Computed values

At the r2SCAN on r2SCAN+rVV10 geometries level, intact adsorbed AsH3 on hydroxylated monoclinic HfO2(001) surface (7.6 bridging OH/nm²) (coverage 0.95 per nm²) shows an adsorbate-induced VL shift vs. the surface before adsorption of -0.42 eV. According to r2SCAN on r2SCAN+rVV10 geometries, intact adsorbed SiMe3(NMe2) on bare β-Si3N4(10-10) (coverage 0.76 per nm²) (remark: a bond of the surface opens) has an adsorbate-induced VL shift vs. the surface before adsorption of -1.53 eV. According to r2SCAN on r2SCAN+rVV10 geometries, the adsorbed product of the step O-AlEt2* + O3 → O-AlEt(CH2CH2-OOOH)* (earlier: AlEt3 monomer binds at O-H and loses Et as C2H6) on α-cristobalite SiO2(101) with 4.9 Q³ silanols/nm² (coverage 0.61 per nm²) (remark: the product may have lower forms) has an adsorbate-induced VL shift vs. the surface before adsorption of 0.10 eV. At the r2SCAN on r2SCAN+rVV10 geometries level, intact adsorbed HNMe2 on hydroxylated monoclinic ZrO2(-111) surface (4.5 bridging OH/nm²) (coverage 0.75 per nm²) shows an adsorbate-induced VL shift vs. the surface before adsorption of -0.38 eV. At the r2SCAN on r2SCAN+rVV10 geometries level, intact adsorbed AlMe2(OiPr) on silicon (100) surface (2×1) whose dimers each carry one hydrogen atom and one NH2 group, with all the groups on the same side of the row (coverage 0.85 per nm²) shows an adsorbate-induced VL shift vs. the surface before adsorption of 0.62 eV. According to r2SCAN on r2SCAN+rVV10 geometries, the adsorbed product of the step Si-H* + SiH(NMe2)3 → Si-SiH(NMe2)2* + HNMe2 on H-terminated Si0.5Ge0.5(100)-(2×1) (one H per dimer atom) (coverage 0.82 per nm²) (remark: one random arrangement of the alloy; the product may have lower forms) has an adsorbate-induced VL shift vs. the surface before adsorption of -0.43 eV. At the r2SCAN on r2SCAN+rVV10 geometries level, reacted SiMe3(NHSiMe3) (split into C5H16NSi2 (on Al and N) and CH3 (on Al)) on clean (10-10)-oriented AlN surface (coverage 0.59 per nm²) (remark: other products may be lower) shows an adsorbate-induced VL shift vs. the surface before adsorption of -0.49 eV. At the r2SCAN on r2SCAN+rVV10 geometries level, the adsorbed product of the step Sn(NMe2)4 → Sn(NMe2)3* + NMe2* on bare (10-10) facet of hexagonal wurtzite ZnO (coverage 0.75 per nm²) (remark: the product may have lower forms) shows an adsorbate-induced VL shift vs. the surface before adsorption of -1.11 eV.